First-principles data

Formula & Symmetry & System & Functional & Remark & Result \\
\hline
CuBe2GaTe4 & I-42m & holes & r2SCAN + spin-orbit coupling & The undoped crystal's own electrons and holes change the coefficient by 10 μV/K or more up to 10¹⁸ per cm³ at 900 K, and the second set's often at heavier doping and lower temperature too. Those values hang on the gap, and on giving electrons and holes the same relaxation time. r2SCAN usually makes a gap too narrow. HSE06 gives these bands a gap of 1.37 eV & Seebeck coefficient at 600 K (doping 1e+18 per cm³) 519 μV/K; Seebeck coefficient at 600 K (doping 1e+19 per cm³) 329 μV/K; Seebeck coefficient at 600 K (doping 1e+20 per cm³) 172 μV/K; Seebeck coefficient at 600 K (doping 1e+21 per cm³) 68 μV/K \\
AsKNiO4 & R-3, no. 148 & - & r2SCAN+U & without LO-TO splitting & highest zone-center phonon 891 cm⁻¹ \\
BaBi2O4 & C2/m, no. 12 & at a temperature of 300 K & r2SCAN+rVV10 & - & median speed (heat carriers along the worst direction) 1.1 km/s; median lifetime (heat carriers along the worst direction) 22 ps \\
Ag2BaSe3SiTe & P1, no. 1 & - & r2SCAN+rVV10 and r2SCAN & signs depend on the cell's orientation & piezoelectric strain coefficient (d31) -5.7 pC/N; piezoelectric strain coefficient (d32) 1.5 pC/N; piezoelectric strain coefficient (d33) 1.5 pC/N; piezoelectric strain coefficient (d34) 0.7 pC/N; piezoelectric strain coefficient (d35) -4.3 pC/N; piezoelectric strain coefficient (d36) -11.1 pC/N \\
GaIr2Nb2Sb & I-42d, no. 122 & - & DFT-r2SCAN & - & mean phonon frequency (Nb) 203 cm-1; mean phonon frequency (Ir) 142 cm-1; mean phonon frequency (Ga) 174 cm-1; mean phonon frequency (Sb) 169 cm-1 \\
Bi4Ir2O11 & P-1, no. 2 & - & DFT-r2SCAN & - & mean phonon frequency 310 cm-1; Debye temperature of the mean phonon frequency 595 K; widest phonon gap 48 cm-1; zero point energy 57.7 meV/atom; isochoric specific heat at 298 K 0.244 J/(g K) \\
P2PdS6 & C2, no. 5 & - & DFT-r2SCAN & - & refractive indices for light polarised (at θ = 1° from z and φ = 0° from x) 2.479; refractive indices for light polarised (at θ = 89° from z and φ = 180° from x) 3.639; refractive indices for light polarised (along b) 3.667 \\
ZnSe & Fm-3m & - & HSE06 + spin-orbit coupling & - & undoped conductivity over relaxation time (300 K) 39 ×10¹⁸ per Ω m s; undoped conductivity over relaxation time (600 K) 49 ×10¹⁸ per Ω m s; undoped conductivity over relaxation time (900 K) 61 ×10¹⁸ per Ω m s \\
La3UO6Cl3 & P63/m & - & DFT-r2SCAN & - & vibrational free energy (50 K) 47 meV/atom; vibrational free energy (100 K) 44 meV/atom; vibrational free energy (200 K) 29 meV/atom; vibrational free energy (298 K) 5 meV/atom; vibrational free energy (600 K) -108 meV/atom; vibrational free energy (1000 K) -316 meV/atom \\
zinc-blende CdTe & F-43m, no. 216 & - & HSE06 + spin-orbit coupling & - & undoped carriers of each sign (900 K) 5.9e+15 per cm³ \\
MoO4Sr2 & Pbca, no. 61 & - & r2SCAN+U & - & volume 14 Å³ per atom \\
AsBe2Ge2P3 & C2, no. 5 & at a temperature of 300 K & DFT-r2SCAN & - & frequency below which heat is carried (50%) 72 cm-1; frequency below which heat is carried (90%) 120 cm-1 \\
Ag2HgGeTe4 & I-4 & - & r2SCAN + spin-orbit coupling & The undoped crystal's own electrons and holes change the coefficient by 10 μV/K or more up to 10¹⁹ per cm³ at 300 K, up to 10¹⁹ at 600 K and up to 10²⁰ at 900 K, and the second set's often at heavier doping and lower temperature too. Those values, of which some even have their sign reversed, hang on the gap, and on giving electrons and holes the same relaxation time. r2SCAN usually makes a gap too narrow. HSE06 gives these bands a gap of 0.33 eV & undoped Seebeck coefficient (a, 300 K) -70 μV/K; undoped Seebeck coefficient (a, 600 K) -78 μV/K; undoped Seebeck coefficient (a, 900 K) -69 μV/K; undoped Seebeck coefficient (c, 300 K) -62 μV/K; undoped Seebeck coefficient (c, 600 K) -51 μV/K; undoped Seebeck coefficient (c, 900 K) -3 μV/K \\
F6GaInMg & P312, no. 149 & - & DFT-r2SCAN & - & largest shear thickness coupling k2 0.8 %; largest clamped film e31f 0.18 C/m²; largest harvesting figure 0.42 GPa \\
NaSmGeO4 & Pnma & at 300 K & DFT-r2SCAN & - & lattice thermal conductivity (a) 2.9 W/(m K); lattice thermal conductivity (b) 4.3 W/(m K); lattice thermal conductivity (c) 3.3 W/(m K) \\
BaRu2Ge2 & Fddd & holes & HSE06 + spin-orbit coupling & - & Seebeck coefficient at 600 K (doping 1e+18 per cm³) 39 μV/K; Seebeck coefficient at 600 K (doping 1e+19 per cm³) 40 μV/K; Seebeck coefficient at 600 K (doping 1e+20 per cm³) 47 μV/K; Seebeck coefficient at 600 K (doping 1e+21 per cm³) 63 μV/K \\